tetragonal BeHgCdTe3 (space group I4mm, No. 107) (at p = 1 GPa) was studied in DFT (PBEsol), where its density of states within about 0.2 eV of the Fermi level equals 0.389 states/eV per atom. hexagonal Gd3O (space group P6_322, No. 182) was studied in SevenNet-l3i5 (machine-learned potential), where its shear modulus (Hill average) equals 17.45 GPa, its Young's modulus (Hill average) equals 49.01 GPa, its elastic constant C11 equals 99.19 GPa, its elastic constant C12 equals 67.86 GPa, its elastic constant C13 equals 73.52 GPa and its elastic constant C33 equals 165.2 GPa. triclinic C36H32O4 (space group P-1, No. 2) (at p = 1 GPa) was studied in TASK, where its computed band gap equals 3.98 eV. Within GFN1-xTB (tight binding), monoclinic BAl3As2P2 (space group Pm, No. 6) is found to have a shear modulus (Hill average) of 36.94 GPa, a Young's modulus (Hill average) of 96.11 GPa, a Poisson's ratio (Hill average) of 0.301, a Vickers hardness (empirical estimate) of 5.578 GPa, a longitudinal speed of sound in a polycrystal of 6.247 km/s and a transverse speed of sound in a polycrystal of 3.333 km/s. Within hybrid DFT (HSE06), tetragonal PbSiAs2 (space group I-42d, No. 122) (remark: doubtful: it includes the strain energy of another functional's geometry) is found to have an energy of formation of 0.01 eV per atom. monoclinic NiPdPtSi3 (space group Pm, No. 6) was studied in DFT (PBEsol), where its density of states within about 0.4 eV of the Fermi level equals 0.268 states/eV per atom. Within DFT (PBEsol), orthorhombic Sr3SiH2 (space group Cmcm, No. 63) (remark: without LO-TO splitting) is found to have a top optical phonon of 1006 cm⁻¹. Within DFT (LDA), C14H8Se2 (space group P21/c) (+2% biaxial strain in the (100) plane, other dimensions held) is found to have a mean electron mass of 2.25 electron masses. tetragonal dicalcium manganate (space group I4/mmm, No. 139) was studied in DFT (LDA) (remark: not the ground state), where its net moment equals 0.42 μB per atom. MnZn2InN (space group P4/mmm) was studied in MACE-MPA-0 (machine-learned potential), where its energy of formation equals 0.14 eV per atom. monoclinic POF (space group P2_1, No. 4) was studied in rVV10 (remark: doubtful), where its hole mass (harmonic mean over directions) equals 1.138 m_e. Within HLE17, rhombohedral CdPb3Te4 (space group R-3m, No. 166) is found to have a hole mass (harmonic mean over directions) of 0.291 m_e.